First-principles data

Q: What does r²SCAN give for CaRh2GaSn (P4/nmm)?
A: The principal EFG component V_zz at the Ca site is -0.49 ×10²¹ V/m², the EFG asymmetry parameter η at the Ca site is 0.00, the magnitude of the Ca quadrupole coupling constant is 0.484 MHz, the highest Ca NQR frequency is 0.104 MHz, the principal EFG component V_zz at the Ga site is 4.53 ×10²¹ V/m² and the EFG asymmetry parameter η at the Ga site is 0.00.

Q: What does HSE give for Cu2LiF5 (Cmcm)?
A: The calculated smallest direct band-gap energy E_g,dir is 4.73 eV.

Task: estimate the r2SCAN+rVV10 result for Zn2Cd2TeSe3 (C2).
Answer: elastic tensor component C11 81.1 GPa, elastic tensor component C12 48.2 GPa, elastic tensor component C13 37.9 GPa, elastic tensor component C22 74.0 GPa, elastic tensor component C23 49.4 GPa and elastic tensor component C33 85.0 GPa

Task: estimate the r²SCAN result for Fe11Co5 (P4/mmm).
Answer: iron 3d occupation number per atom 6.7, iron 3d band centre (filled states only, Fermi level at zero) -2.72 eV, cobalt 3d occupation number per atom 7.8 and cobalt 3d band centre (filled states only, Fermi level at zero) -2.65 eV

Q: What does r²SCAN give for InZn3Au4La2 (P-4m2)?
A: The magnitude of the In quadrupole coupling constant is 90.2 MHz and the highest In NQR frequency is 15.0 MHz.

Task: estimate the r²SCAN result for In3AuPd2Sc3 (P-62m).
Answer: N(E_F) with SOC 0.40 per eV per atom

Q: What does HSE give for CrBeCsS3 (Cmcm)?
A: The calculated E_gap is 2.40 eV.

Task: estimate the r²SCAN result for Ag3ScP2O8 (C2/m).
Answer: mean Bader basin volume V_Bader of Ag 18.3 Å³, mean Bader basin volume V_Bader of Sc 8.3 Å³, mean Bader basin volume V_Bader of P 2.7 Å³ and mean Bader basin volume V_Bader of O 13.5 Å³

Task: estimate the r²SCAN result for IrCoHf (Imma).
Answer: imaginary part of the dielectric constant due to interband transitions at 0.5 eV 51, imaginary part of the dielectric constant due to interband transitions at 0.75 eV 48, imaginary part of the dielectric constant due to interband transitions at 1 eV 44, imaginary part of the dielectric constant due to interband transitions at 1.25 eV 42, imaginary part of the dielectric constant due to interband transitions at 1.5 eV 40 and imaginary part of the dielectric constant due to interband transitions at 2 eV 33

Task: estimate the r2SCAN+rVV10 result for BiLa2As3 (Imm2).
Answer: shortest Bi–As distance 2.83 angstrom and shortest La–As distance 3.05 angstrom

Q: What does r2SCAN+rVV10 give for CmPoBr (P4/nmm)?
A: The M_tot is 7 μB per formula unit and the magnetization is 0.92 T.

Task: estimate the r²SCAN result for Cr2MoSi (Ama2).
Answer: bare plasma frequency ω_pl 3.43 eV, square root of the mean-square Fermi velocity 3.31 ×10⁵ m/s, ρλ 14.3 ×10⁻¹⁶ Ω m², ω_p,min 2.73 eV, largest intraband plasma frequency 4.51 eV and product of resistivity and electron mean free path along the most favourable axis 8.49 ×10⁻¹⁶ Ω m²

Q: What does r²SCAN give for In3Pt2RhLa3 (P-62m)?
A: The V/N is 23.8 Å3/atom.

Task: estimate the r2SCAN+rVV10 result for SnScCuTe3 (Pnma).
Answer: shortest Cu–Te distance 2.54 angstrom, shortest Sc–Te distance 2.90 angstrom and shortest Sn–Te distance 3.19 angstrom

Task: estimate the r2SCAN+rVV10 result for MgYKS3 (P21/m).
Answer: density-of-states mass of conduction electrons 0.98 m₀, CB effective density of states at 300 K 2.5e+19 cm^-3, E_CB2 − E_CB1 0.54 eV, hole effective mass 2.2 m₀, valence band DOS mass 3.4 m₀ and effective valence band density of states (300 K) 1.6e+20 cm^-3

Task: estimate the HSE result for chromium(III) fluoride (C2/m).
Answer: calculated smallest direct band-gap energy E_g,dir 5.32 eV

Q: What does r²SCAN give for HfTi3Zn2 (P4/mmm)?
A: The magnetization is 0.044 T and the spin polarization at E_F is 11 %.

Task: estimate the r²SCAN result for Sc6NbAl5 (Immm) (remark: metallic, and in good metals electrons carry most of the heat).
Answer: B/G ratio 1.78, longitudinal wave velocity 6.52 km s⁻¹, transverse elastic wave velocity v_t 3.70 km s⁻¹, average acoustic velocity 4.11 km s⁻¹, Debye temperature θ_D 454 K and κ_min 1.1 W/mK

Q: What does r²SCAN give for AlCr4S8 (F-43m)?
A: The volume-normalized absorption cross section of a small nanosphere in water (400–700 nm) is 7.7 μm²/μm³ and the volume-normalized absorption cross section of a small nanosphere in water (700–1350 nm) is 1.9 μm²/μm³.

Q: What does r2SCAN+U shifted to the HSE06 gap give for iron(III) niobate (Pna21)?
A: The refractive index along the a axis at 589 nm is 2.37, the n (E ∥ b, λ = 589 nm) is 2.50 and the n (E ∥ c, λ = 589 nm) is 2.46.

Q: What does r2SCAN+rVV10 give for Li3Fr2At5 (C2/m)?
A: The calculated E_gap is 3.24 eV.

Q: What does r²SCAN give for ScCoSn2 (Cmcm)?
A: The maximum ρλ over the transport axes is 28.7 ×10⁻¹⁶ Ω m² and the spin polarization of the current is 20 %.

Q: What does r2SCAN+rVV10 give for Ba3ScAs3 (P21/c)?
A: The V/N is 34.7 Å3/atom.

Task: estimate the r2SCAN+rVV10 shifted to the HSE06 gap result for C22H18F4I2N2S2 (P-1).
Answer: refractive index at 35° from [001] at a wavelength of 589 nm 1.69, n(589 nm) at 14° from the b axis 1.98 and real part of the refractive index at 589 nm with the electric field 23° off the a axis 2.05

Q: What does r2SCAN+U give for Mg6CrVO8 (P4/mmm)?
A: The shortest Cr–O distance is 2.08 angstrom, the shortest Mg–O distance is 2.10 angstrom and the shortest V–O distance is 2.13 angstrom.

Task: estimate the r²SCAN result for AlPdRuTi (P4mm).
Answer: N(E_F) 0.47 per eV per atom

Task: estimate the r²SCAN result for ZnPt2 (P2/m).
Answer: N(E_F) 0.48 per eV per atom

Q: What does r²SCAN give for Pd4SrSi4 (P42/nmc)?
A: The mean Bader charge on strontium atoms is 1.42 e, the mean Bader charge on palladium atoms is -0.69 e and the mean Bader charge on silicon atoms is 0.33 e.

Task: estimate the r2SCAN shifted to the HSE06 gap result for SmNdNa2S4 (P2/m).
Answer: refractive index at 589 nm normal to the bc plane 2.26, n (E ∥ b, λ = 589 nm) 2.41 and n (E ∥ c, λ = 589 nm) 2.41

Task: estimate the r2SCAN + SOC result for C8H10Cl2O4Pb2 (P21/c).
Answer: valence-band spin splitting 0.00 meV, VB spin-splitting coefficient α 0.00 eV Å, energy separation of the spin-split conduction bands 0.00 meV and conduction-band spin-splitting constant α 0.00 eV Å

Q: What does r²SCAN give for SnAlAg2 (P4/mmm)?
A: The maximum ρλ over the transport axes is 15.6 ×10⁻¹⁶ Ω m².

Q: What does r2SCAN+rVV10 shifted to the HSE06 gap give for BiAg3Se3 (R3c)?
A: The long-wavelength refractive index is 3.28, the electronic dielectric constant is 10.8, the index of refraction at 589 nm is 4.22, the long-wavelength refractive-index anisotropy is 0.073, the birefringence value (Δn) at λ = 589 nm is 0.173 and the E_onset (direct absorption, α = 1/μm) is 1.76 eV.